Simulation summary

Task: estimate the r2SCAN+rVV10 result for Y3Se4 (space group C2/m).
Answer: second-order elastic constant C46 -7.7 GPa

Task: estimate the r²SCAN result for Ti3Ni4As4 (space group Pm).
Answer: second-order elastic constant C44 79.5 GPa, second-order elastic constant C55 71.8 GPa, second-order elastic constant C66 83.3 GPa, second-order elastic constant C15 3.1 GPa, second-order elastic constant C25 1.8 GPa and second-order elastic constant C35 7.9 GPa

Q: What does r²SCAN give for AgMn₂InS₄ (space group I4̄2m)?
A: The second-order elastic constant C11 is 72.9 GPa, the second-order elastic constant C12 is 53.3 GPa, the second-order elastic constant C13 is 53.6 GPa, the second-order elastic constant C33 is 72.6 GPa, the second-order elastic constant C44 is 22.7 GPa and the second-order elastic constant C66 is 23.6 GPa.

Q: What does r2SCAN+rVV10 give for C10H10K2O8S2 (space group P21/c)?
A: The second-order elastic constant C44 is 7.2 GPa, the second-order elastic constant C55 is 11.4 GPa, the second-order elastic constant C66 is 8.1 GPa, the second-order elastic constant C15 is -13.1 GPa, the second-order elastic constant C25 is 0.7 GPa and the second-order elastic constant C35 is -4.7 GPa.

Task: estimate the r²SCAN result for CrMnPt₂ (space group Pmmm).
Answer: second-order elastic constant C11 342 GPa, second-order elastic constant C12 141 GPa, second-order elastic constant C13 69.2 GPa, second-order elastic constant C22 299 GPa, second-order elastic constant C23 141 GPa and second-order elastic constant C33 345 GPa

Task: estimate the r²SCAN result for La₃YO₆ (space group R3̄).
Answer: second-order elastic constant C11 200 GPa, second-order elastic constant C12 83.2 GPa, second-order elastic constant C13 101 GPa, second-order elastic constant C33 155 GPa, second-order elastic constant C44 43.6 GPa and second-order elastic constant C14 -0.8 GPa

Q: What does r2SCAN+rVV10 give for BaPtSb2 (space group P2/m)?
A: The second-order elastic constant C46 is -30.1 GPa.

Task: estimate the r2SCAN+rVV10 result for AlTaS₄ (space group P2/m).
Answer: second-order elastic constant C46 -1.8 GPa